Al1 In1 N6 Y4 [Pmmm, no. 47] (1 + 1 superlattice) was studied in SevenNet-l3i5 (machine-learned potential), where its shear modulus (VRH average) equals 79.91 GPa and its Young's modulus E in the Hill approximation equals 205.3 GPa.
Li2 Nb1 O7 Sr1 Ta1 [P4/mmm, no. 123] (2 + 2 superlattice) was studied in SevenNet-l3i5 (machine-learned potential), where its shear modulus (VRH average) equals 67.31 GPa and its Young's modulus E in the Hill approximation equals 167.4 GPa.
Within PBE, ordered K0.5Na0.5Au [P4/mmm, no. 123] is found to have a shear modulus (VRH average) of 9.79 GPa, a Young's modulus E in the Hill approximation of 25.27 GPa, a C11 of 24.59 GPa, a C12 of 17.43 GPa, a C13 of 14.17 GPa and a C33 of 42.89 GPa.
CoNiAsP [P-3m1] (2 + 2 superlattice) was studied in SevenNet-0 (machine-learned potential), where its shear modulus (VRH average) equals 31.39 GPa, its Young's modulus E in the Hill approximation equals 88.61 GPa, its C11 equals 236.9 GPa, its C12 equals 193.6 GPa, its C13 equals 126.4 GPa and its C33 equals 184.8 GPa.
Co1 Ni4 [I4/m, no. 87] was studied in SevenNet-l3i5 (machine-learned potential), where its shear modulus (VRH average) equals 96.88 GPa, its Young's modulus E in the Hill approximation equals 253.7 GPa, its C11 equals 328.0 GPa, its C12 equals 154.9 GPa, its C13 equals 184.9 GPa and its C33 equals 291.0 GPa.
Within PET-OMat-S (machine-learned potential), Ni2 Rh1 Ru1 [P3m1, no. 156] is found to have a shear modulus (VRH average) of 92.91 GPa, a Young's modulus E in the Hill approximation of 245.4 GPa, a C11 of 377.5 GPa, a C12 of 164.8 GPa, a C13 of 149.4 GPa and a C33 of 372.9 GPa.
TaWMo2As2P2 [Pm] (1 + 1 superlattice) was studied in SevenNet-l3i5 (machine-learned potential), where its shear modulus (VRH average) equals 67.99 GPa, its Young's modulus E in the Hill approximation equals 178.9 GPa, its largest normal-mode wavenumber at the simulation cell's Brillouin-zone center equals 401.1 cm-1, its ν_VRH equals 0.316, its longitudinal wave velocity of the polycrystalline aggregate equals 5.018 km s⁻¹ and its polycrystalline shear wave velocity equals 2.603 km s⁻¹.
Within MACE-MPA-0 (machine-learned potential), Hf1 O6 Sr2 Ta1 [P4/mmm, no. 123] (1 + 1 superlattice) is found to have a shear modulus (VRH average) of 79.78 GPa, a Young's modulus E in the Hill approximation of 206.2 GPa, a ν_VRH of 0.292, a longitudinal wave velocity of the polycrystalline aggregate of 5.985 km s⁻¹, a polycrystalline shear wave velocity of 3.243 km s⁻¹ and a Debye temperature (elastic) of 449.1 K.
Cu3TeSe [Pmm2] (3 + 3 superlattice) was studied in PET-OMat-S (machine-learned potential), where its shear modulus (VRH average) equals 21.12 GPa, its Young's modulus E in the Hill approximation equals 57.46 GPa, its ν_VRH equals 0.360, its longitudinal wave velocity of the polycrystalline aggregate equals 3.666 km s⁻¹, its polycrystalline shear wave velocity equals 1.713 km s⁻¹ and its Debye temperature (elastic) equals 217.8 K.
BaSrPt2As2 [P-6m2] (2 + 2 superlattice) was studied in PET-OMAD-S (machine-learned potential), where its shear modulus (VRH average) equals 25.44 GPa and its Young's modulus E in the Hill approximation equals 68.39 GPa.
Within MACE-MPA-0 (machine-learned potential), As2 Cd1 Mg1 P2 Si2 [P-4, no. 81] (2 + 2 superlattice) is found to have a shear modulus (VRH average) of 26.75 GPa, a Young's modulus E in the Hill approximation of 71.52 GPa, a ν_VRH of 0.337, a longitudinal wave velocity of the polycrystalline aggregate of 5.444 km s⁻¹, a polycrystalline shear wave velocity of 2.699 km s⁻¹ and a Debye temperature (elastic) of 317.7 K.
Cu1 Pt1 Ru1 Ti1 [Pmmm, no. 47] was studied in SevenNet-l3i5 (machine-learned potential) (remark: doubtful: it relaxed to a cell whose proportions differ from the given one's by over 8%), where its shear modulus (VRH average) equals 56.84 GPa, its Young's modulus E in the Hill approximation equals 155.8 GPa, its largest normal-mode wavenumber at the simulation cell's Brillouin-zone center equals 210.3 cm-1, its ν_VRH equals 0.371, its longitudinal wave velocity of the polycrystalline aggregate equals 4.836 km s⁻¹ and its polycrystalline shear wave velocity equals 2.193 km s⁻¹.
Within MACE-MPA-0+D3(BJ) (machine-learned potential), Li1 Na1 Nb1 O6 Ta1 [R3, no. 146] (1 + 1 superlattice) is found to have a shear modulus (VRH average) of 66.50 GPa, a Young's modulus E in the Hill approximation of 167.4 GPa, a C11 of 210.0 GPa, a C12 of 62.62 GPa, a C13 of 71.92 GPa and a C33 of 208.0 GPa.
Within PET-OMAD-S (machine-learned potential), Ag2 Al1 Ga1 Se4 [I-4, no. 82] is found to have a shear modulus (VRH average) of 14.09 GPa, a Young's modulus E in the Hill approximation of 39.11 GPa, a C11 of 73.87 GPa, a C12 of 53.89 GPa, a C13 of 50.18 GPa and a C33 of 67.21 GPa.
Al4P2AsSb [Cm] was studied in PET-OMAD-S (machine-learned potential), where its shear modulus (VRH average) equals 34.07 GPa, its Young's modulus E in the Hill approximation equals 87.74 GPa and its largest normal-mode wavenumber at the simulation cell's Brillouin-zone center equals 412.4 cm-1.
Within PET-OMAD-S (machine-learned potential), B1 Si2 Ta3 Ti3 [P31m, no. 157] (2 + 2 superlattice) is found to have a shear modulus (VRH average) of 106.0 GPa, a Young's modulus E in the Hill approximation of 264.3 GPa, a ν_VRH of 0.247, a longitudinal wave velocity of the polycrystalline aggregate of 5.772 km s⁻¹, a polycrystalline shear wave velocity of 3.345 km s⁻¹ and a Debye temperature (elastic) of 451.4 K.
B1 C1 Hf2 N1 Zr1 [Pm, no. 6] (1 + 1 superlattice) was studied in PET-OMat-S (machine-learned potential), where its shear modulus (VRH average) equals 152.7 GPa and its Young's modulus E in the Hill approximation equals 367.2 GPa.
B4 Co1 Fe1 Pd1 Pt1 [Pm, no. 6] (1 + 1 superlattice) was studied in SevenNet-0 (machine-learned potential) (remark: doubtful: it relaxed to a cell whose proportions differ from the given one's by over 8%), where its shear modulus (VRH average) equals 39.50 GPa, its Young's modulus E in the Hill approximation equals 111.5 GPa and its largest normal-mode wavenumber at the simulation cell's Brillouin-zone center equals 620.4 cm-1.
Al2 Ga1 Ge1 Ni4 [P4/mmm, no. 123] (1 + 1 superlattice) was studied in MACE-MPA-0 (machine-learned potential) (remark: doubtful: it relaxed to a cell whose proportions differ from the given one's by over 8%), where its shear modulus (VRH average) equals 36.62 GPa, its Young's modulus E in the Hill approximation equals 102.0 GPa, its C11 equals 233.7 GPa, its C12 equals 83.54 GPa, its C13 equals 156.9 GPa and its C33 equals 173.6 GPa.
Within SevenNet-l3i5 (machine-learned potential), Bi2 Dy1 Lu1 Pt2 [P-4m2, no. 115] (1 + 1 superlattice) is found to have a shear modulus (VRH average) of 29.50 GPa and a Young's modulus E in the Hill approximation of 79.65 GPa.
Within MACE-MPA-0 (machine-learned potential), Co2 Ge1 Ni1 Pd1 Si3 [Pm, no. 6] (1 + 1 superlattice) is found to have a shear modulus (VRH average) of 71.66 GPa, a Young's modulus E in the Hill approximation of 188.1 GPa, a largest normal-mode wavenumber at the simulation cell's Brillouin-zone center of 373.4 cm-1, a ν_VRH of 0.312, a longitudinal wave velocity of the polycrystalline aggregate of 6.085 km s⁻¹ and a polycrystalline shear wave velocity of 3.178 km s⁻¹.
Within MACE-MPA-0 (machine-learned potential), AgNi2In [P4/mmm] is found to have a shear modulus (VRH average) of 42.69 GPa, a Young's modulus E in the Hill approximation of 114.5 GPa, a C11 of 181.8 GPa, a C12 of 68.06 GPa, a C13 of 112.5 GPa and a C33 of 130.8 GPa.
Pd1 Pt1 Si2 [P2_1/m, no. 11] (1 + 1 superlattice) was studied in MACE-MPA-0 (machine-learned potential), where its shear modulus (VRH average) equals 65.69 GPa, its Young's modulus E in the Hill approximation equals 173.9 GPa, its largest normal-mode wavenumber at the simulation cell's Brillouin-zone center equals 349.0 cm-1, its ν_VRH equals 0.323, its longitudinal wave velocity of the polycrystalline aggregate equals 5.037 km s⁻¹ and its polycrystalline shear wave velocity equals 2.574 km s⁻¹.
Ag2 Cu1 Li1 Ti4 [P4mm, no. 99] (1 + 1 superlattice) was studied in MACE-MPA-0 (machine-learned potential), where its shear modulus (VRH average) equals 29.99 GPa, its Young's modulus E in the Hill approximation equals 79.25 GPa, its C11 equals 148.5 GPa, its C12 equals 32.14 GPa, its C13 equals 62.90 GPa and its C33 equals 75.03 GPa.
Within MACE-MPA-0+D3(BJ) (machine-learned potential), Ge1 O8 Si2 Sn1 [Pm, no. 6] (1 + 1 superlattice) is found to have a shear modulus (VRH average) of 144.8 GPa, a Young's modulus E in the Hill approximation of 361.7 GPa and a largest normal-mode wavenumber at the simulation cell's Brillouin-zone center of 877.3 cm-1.
Within PET-OMat-S (machine-learned potential), Sr4TeSe3 [Pm-3m] is found to have a shear modulus (VRH average) of 25.09 GPa, a Young's modulus E in the Hill approximation of 61.88 GPa, a C11 of 87.23 GPa, a C12 of 14.36 GPa, a C44 of 19.47 GPa and a largest normal-mode wavenumber at the simulation cell's Brillouin-zone center of 158.6 cm-1.
TaZrNbN3 [P3m1] was studied in PET-OMat-S (machine-learned potential), where its shear modulus (VRH average) equals 86.39 GPa, its Young's modulus E in the Hill approximation equals 235.1 GPa, its C11 equals 395.8 GPa, its C12 equals 205.0 GPa, its C13 equals 250.1 GPa and its C33 equals 334.3 GPa.
Co1 Ge4 Ni1 [P4/mmm, no. 123] was studied in PET-OMat-S (machine-learned potential), where its shear modulus (VRH average) equals 34.25 GPa, its Young's modulus E in the Hill approximation equals 94.17 GPa, its C11 equals 168.0 GPa, its C12 equals 109.0 GPa, its C13 equals 99.16 GPa and its C33 equals 177.2 GPa.
ordered PtGe0.25Si0.75 [Pm, no. 6] was studied in MACE-MPA-0 (machine-learned potential), where its shear modulus (VRH average) equals 60.96 GPa, its Young's modulus E in the Hill approximation equals 164.6 GPa and its largest normal-mode wavenumber at the simulation cell's Brillouin-zone center equals 364.4 cm-1.
Within GFN1-xTB (tight binding), ordered AlAs0.5P0.5 [Pmmn, no. 59] (2 + 2 superlattice) is found to have a shear modulus (VRH average) of 38.93 GPa, a Young's modulus E in the Hill approximation of 101.8 GPa, a ν_VRH of 0.308, a longitudinal wave velocity of the polycrystalline aggregate of 5.955 km s⁻¹, a polycrystalline shear wave velocity of 3.139 km s⁻¹ and a Debye temperature (elastic) of 408.0 K.
Cd3 S1 Se1 Te1 [Cm, no. 8] was studied in PET-OMat-S (machine-learned potential), where its shear modulus (VRH average) equals 15.14 GPa, its Young's modulus E in the Hill approximation equals 40.68 GPa and its largest normal-mode wavenumber at the simulation cell's Brillouin-zone center equals 248.5 cm-1.
Within MACE-MPA-0+D3(BJ) (machine-learned potential), Cd2 S1 Se2 Te1 Zn2 [P3m1, no. 156] (1 + 1 superlattice) is found to have a shear modulus (VRH average) of 16.61 GPa, a Young's modulus E in the Hill approximation of 44.96 GPa, a C11 of 70.87 GPa, a C12 of 41.75 GPa, a C13 of 34.75 GPa and a C33 of 98.99 GPa.